First-principles data

| Compound | Symmetry | System | Method | Remark | Result |
|---|---|---|---|---|---|
| Zr2AgAl | P4/mmm, #123 | [110] axis strained uniaxially by +1% | r²SCAN | - | avg. transverse strain εT -0.322 % |
| Ta2CoIr3 | R-3m, #166 | - | r²SCAN | doubtful: the cells may be in different spin or electronic states, so their differences needn't come from the stated change | lowest optical-branch frequency at the BZ center (negative for an imaginary mode) -114.3 cm⁻¹ |
| WNi | Cmcm, #63 | - | HSE06 | doubtful | average electron speed at the Fermi level 4.708 10⁵ m/s |
| CoCuAu8 | Cmmm | - | HSEsol | not the ground state; doubtful | average volume per atom 16 Å³/atom |
| Be2GeTiP4 | I-4, #82 | - | MACE-MPA-0 (machine-learned potential) | - | lowest optical-branch frequency at the BZ center (negative for an imaginary mode) 91.99 cm⁻¹ |
| Y3Ag4InO8 | R-3m, #166 | - | r²SCAN | doubtful: it includes the strain energy of another functional's geometry | formation energy from the elements -2.2 eV atom⁻¹ |
| Cu8Ge | I4/mmm, #139 | - | optB88-vdW | - | calculated energy band gap 0.0 eV |
| Au2SnTe3 | Cmc21, #36 | - | r²SCAN+D3(BJ) | doubtful: the cells may differ in a second way, such as a distortion that only some of them made, so their differences needn't come from the stated change | calculated energy band gap 0.0 eV |